DFT results

DFT (PBE) gives ordered Hf0.5Zr0.25Ti0.25Si (space group Pm) (+1.5% biaxial strain in the (100) plane) a calculated band gap of 0.00 eV.
DFT (r2SCAN) gives ordered W0.25Mo0.75O3 (space group Pm) a calculated band gap of 1.59 eV.